compound & symmetry & case & functional & remark & result \\
\hline
Hf$_{2}$Ta$_{2}$CN$_{3}$ & P$\bar{3}$m1 & vanadium replacing Ta, 1 out of 8 & optPBE-vdW & - & substitution energy E$_{sub}$ 0.6 eV \\
Sr4SiGe3 & Pmm2 & Ga substituting for Ge (site 1 of 3), 1 in 12 & GGA-PBEsol & - & DOS within ~0.4 eV of E$_{F}$ 0.409 states/eV per atom \\
HfTi$_{5}$N$_{6}$ & P4/mmm & neutral Hf antisite on the Ti site (site 2 of 3), 48-site supercell & GGA-PBEsol & - & DOS within ~0.4 eV of E$_{F}$ 0.400 states/eV per atom \\
ordered Hf$_{0.2}$Ti$_{0.8}$C & R$\bar{3}$m & neutral C vacancy (site 1 of 3), 40-atom simulation cell, with respect to the elemental phases & PET-OMat-S (machine-learned potential) & - & E$_{form}$ 0.9 eV \\
MgPb$_{7}$S$_{8}$ & C2/m & - & r²SCAN & - & ΔE$_{f}$ -0.8 eV/atom \\
β-CuCNS & R3m & Al substituting for Cu, 1 in 8 & HSE & - & mean dopant–nearest-neighbour distance 1.858 Å; ΔV/V (per-atom volumes) -3.184 % \\
Hf$_{5}$TaC$_{4}$N$_{2}$ & P$\bar{3}$m1 & neutral Hf vacancy (site 3 of 3), 36-site supercell & HSE & - & DOS within ~0.4 eV of E$_{F}$ 0.157 states/eV per atom \\
IrGeP & Pmn21 & - & GAM & without LO-TO splitting & highest-frequency Γ mode without LO–TO splitting 446 1/cm \\
FeNi$_{7}$ & P4/mmm & - & PBEsol+DMFT & - & highest long-lived on-site d-electron moment in the paramagnetic (PM) phase 2.575 μB; max. instantaneous d moment 2.795 μB \\
Ba$_{4}$Mg$_{3}$Ag(110) slab & P4/mmm & 14.8 Å slab & HSE & - & work function Φ 2.5 eV \\
TlIn4I5 & Immm & neutral In interstitial, 30-atom cell & r²SCAN & doubtful: the cell, or its vacuum, may be too small for this result & maximum host-atom displacement 1.567 Å \\
Hf$_{6}$FeGe$_{2}$ & P31m & neutral Hf vacancy (14-fold site), 27-atom simulation cell, with respect to the elemental phases & r²SCAN & - & E$_{form}$ 2.7 eV \\
rhombohedral B$_{13}$C$_{2}$ & - & - & HSE & - & DOS within ~0.4 eV of E$_{F}$ 0.178 states/eV per atom \\
HfTiMoNi(110) slab & P4mm & 6.7 Å slab & HSE & - & work function Φ 4.2 eV \\
Bi$_{8}$Te$_{3}$ & C2/m & In replacing Bi (site 4 of 4), 1 out of 24 & HSE & - & calculated energy separation between the highest filled and lowest empty states 0.000 eV \\
TiNb$_{2}$Al$_{2}$ & P4/mbm & neutral H in an interstitial position, 30-atom simulation cell, with respect to the elemental phases & AM05 & doubtful: it includes the strain energy of another functional's geometry & E$_{form}$ -1.0 eV \\
CoAl & P3m1 & (11-20) surface, 5.3 Å film & PET-OMat-S (machine-learned potential) & - & surface energy γ 1.6 J m⁻² \\
MoF$_{5}$ (molybdenum(V) fluoride) & C2/c & neutral F vacancy (site 2 of 3), 36-site supercell & r2SCAN+rVV10 & doubtful & largest on-site spin moment 1.052 μB \\
In6Ga6PN9As2 & P3m1 & middle pair & r²SCAN & - & length of lattice vector a 7.062 Å; length of lattice vector c 17.67 Å; closest separation of the P atom pair 5.038 Å \\
CoPtPdCu & P4mm & Ni substituting for Co, 1 in 8 & r²SCAN & - & length of lattice vector a 2.723 Å; length of lattice vector c 7.171 Å; average of the 12 shortest interatomic distances from the doping site 2.655 Å; ΔV/V (per-atom volumes) -0.047 % \\
YLuO$_{3}$ & R3c & - & HSEsol & doubtful & hole effective mass m$_{h}$* harmonically averaged over directions 1.803 m0 \\
MgHf$_{2}$Ir$_{3}$(110) slab & P4/mmm & 4.4 Å slab & MGGAC & - & DOS within ~0.2 eV of E$_{F}$ 0.577 states/eV per atom \\
Mn2AlSi & I4/mmm & (100) surface, 5.6 Å film & r2SCAN+rVV10 & - & net magnetic moment μ 1.6 μ_B/atom \\
La$_{14}$InSn & P4/mmm & - & r²SCAN & - & length of lattice vector a 7.230 Å; length of lattice vector c 10.59 Å \\
BaSrCoVO$_{6}$ & F$\bar{4}$3m & - & HSE & doubtful & calculated band gap E$_{g}$ 2.6 eV \\
Ba$_{2}$PoMnO$_{6}$ & Fm$\bar{3}$m & - & r²SCAN & not the ground state & length of lattice vector a 8.263 Å \\
Ti4Cu5Ag & Cmmm & - & r2SCAN+D3(BJ)-ATM & doubtful: it includes the strain energy of another functional's geometry & alloy formation enthalpy from the I4/mmm parent compounds Ti$_{2}$Cu$_{3}$ and Ti$_{2}$Ag$_{3}$ 43.60 meV atom⁻¹ \\
beta-cristobalite silicon(IV) oxide & Fd$\bar{3}$m & - & LAK & doubtful & hole effective mass m$_{h}$* harmonically averaged over directions 1.554 m0 \\
HfZr$_{2}$S$_{2}$Te$_{3}$Se & Cm & - & r2SCAN+D3(BJ) & - & ΔE$_{f}$ -1.4 eV/atom \\
RbCdBiBr2Cl4 & C2 & - & DFT-LDA & - & volume 32 Å³/atom \\
TaW5Mo & Fmm2 & (100) surface, 7.9 Å film & HISS & - & DOS within ~0.2 eV of E$_{F}$ 0.556 states/eV per atom \\
V$_{5}$Ni(010) slab & Cmmm & 18.1 Å slab & HSE & - & work function Φ 4.7 eV \\